- MgTe2O5 (space group Pbcn), at 600 K: r²SCAN lattice thermal conductivity κL 1.6 W m⁻¹ K⁻¹, lattice thermal conductivity κ_pure of isotopically pure material 1.6 W m⁻¹ K⁻¹, lattice thermal conductivity of a polycrystal with 100 nm grains 1.4 W m⁻¹ K⁻¹, lattice contribution to the thermal diffusivity 0.59 mm²/s, heat capacity at constant volume (Cv) 2.64 MJ/(m³ K), heat-capacity-weighted anharmonic linewidth (% of frequency) 6.2
- marcasite-type ruthenium ditelluride (space group Pnnm): r²SCAN ΔEf -0.40 eV/atom [expt.: RuTe2 (pyrite type, Pa-3): formation enthalpy -179 kJ/mol, or -0.618 eV/atom (298 K)]
- Zr₆ON (space group R3̄): r²SCAN electron–phonon coupling constant λ 0.35, share of the total EPC constant due to the three lowest-frequency phonon branches 18 %, critical temperature for superconductivity 0.11 K, Tc^aniso 0.12 K, Tc^McMillan 0.12 K, Allen–Dynes Tc 0.12 K
- KBrF₆ (potassium hexafluorobromate(V)) (space group R3̄m), holes: r2SCAN+SOC thermoelectric power at 900 K and a carrier density of 1e+18 cm⁻³ 820 uV/K, thermoelectric power at 900 K and a carrier density of 1e+19 cm⁻³ 622 uV/K, thermoelectric power at 900 K and a carrier density of 1e+20 cm⁻³ 423 uV/K, thermoelectric power at 900 K and a carrier density of 1e+21 cm⁻³ 225 uV/K
- SiO2 (space group C2221), holes: HSE06+SOC thermoelectric power at 300 K and a carrier density of 1e+18 cm⁻³ 695 uV/K, thermoelectric power at 300 K and a carrier density of 1e+19 cm⁻³ 496 uV/K, thermoelectric power at 300 K and a carrier density of 1e+20 cm⁻³ 298 uV/K, thermoelectric power at 300 K and a carrier density of 1e+21 cm⁻³ 109 uV/K
- UVO₅ (uranium vanadium oxide) (space group Pbcm): r2SCAN+U mean onsite force constant of the uranium atoms 411 N/m, mean onsite force constant of the vanadium atoms 562 N/m, mean onsite force constant of the oxygen atoms 201 N/m
- MnAsS₄ (space group C2/m), at 600 K: r2SCAN+rVV10 frequency below which phonons contribute 50% of κL in 100 nm grains 88 1/cm, frequency below which phonons contribute 90% of κL in 100 nm grains 177 1/cm
- ordered Hf₀.₇₅Zr₀.₂₅O₂ (space group P1̄), at 300 K: r²SCAN lattice contribution to the thermal conductivity parallel to a 9.6 W m⁻¹ K⁻¹, κ_lat (b axis) 8.4 W m⁻¹ K⁻¹, LTC along the c-axis 10 W m⁻¹ K⁻¹
- intermetallic PaPt₅ (space group F4̄3m): r²SCAN phonon cutoff frequency 273 1/cm, mean phonon frequency 108 1/cm, ΘD from the first moment of the phonon DOS 207 K, width of the largest phonon bandgap 23 1/cm, E_ZPE 20.1 meV/atom, specific isochoric heat capacity cv at T = 298 K 0.120 J/(g K)
- KCoO₂ (potassium cobalt oxide) (space group P4/nmm), at 600 K: r2SCAN+U phonon thermal conductivity in the a direction inside one 100 nm grain 4.2 W m⁻¹ K⁻¹, lattice thermal conductivity along the b axis within a single 100 nm grain 4.2 W m⁻¹ K⁻¹, grain-interior phonon thermal conductivity parallel to c at 100 nm grain size 1.9 W m⁻¹ K⁻¹
- MgMoO₄·H₂O (space group P1̄), electrons: r2SCAN+SOC (remark: The electrons are so heavy that they may hop rather than move in bands, which the calculation assumes) thermoelectric power at 900 K and a carrier density of 1e+18 cm⁻³ -833 uV/K, thermoelectric power at 900 K and a carrier density of 1e+19 cm⁻³ -634 uV/K, thermoelectric power at 900 K and a carrier density of 1e+20 cm⁻³ -436 uV/K, thermoelectric power at 900 K and a carrier density of 1e+21 cm⁻³ -240 uV/K
- Y₈C₃OSe₄ (space group R3̄m): r²SCAN TCR at 300 K 0.40 % per K, electrical resistivity at 77 K 3.9 uOhm cm, electrical resistivity ρ at 300 K of a 8 nm wire oriented along the most favourable of the three axes 61 uOhm cm, current-weighted average electron MFP ⟨ℓ⟩ at 300 K 7.4 nm, τ_Drude (300 K) 12 fs, electronic thermal conductivity κe at 300 K estimated using the Wiedemann-Franz law 21 W m⁻¹ K⁻¹
- CoMnWO6 (space group P-31c): r2SCAN+U root-mean-square displacement of Co along one axis at 0 K 0.042 angstrom, root-mean-square displacement of Mn along one axis at 0 K 0.036 angstrom, root-mean-square displacement of W along one axis at 0 K 0.028 angstrom, root-mean-square displacement of O along one axis at 0 K 0.052 angstrom
- Ba₂Ca₂Bi₂Se (barium calcium bismuth selenide) (space group I4/mmm): HSE06+SOC intrinsic σ/τ at 300 K 0.00022 ×10¹⁸ per Ω m s, intrinsic σ/τ at 600 K 0.049 ×10¹⁸ per Ω m s, intrinsic σ/τ at 900 K 0.36 ×10¹⁸ per Ω m s
- BaTb2S4 (space group Pnma), at 600 K: r2SCAN+rVV10 frequency below which phonons contribute 50% of κL in 100 nm grains 51 1/cm, frequency below which phonons contribute 90% of κL in 100 nm grains 109 1/cm
- NdVO₄ (neodymium orthovanadate) (space group I4₁/amd), electrons: HSE06 thermoelectric power at 900 K and a carrier density of 1e+18 cm⁻³ -644 uV/K, thermoelectric power at 900 K and a carrier density of 1e+19 cm⁻³ -446 uV/K, thermoelectric power at 900 K and a carrier density of 1e+20 cm⁻³ -253 uV/K, thermoelectric power at 900 K and a carrier density of 1e+21 cm⁻³ -92 uV/K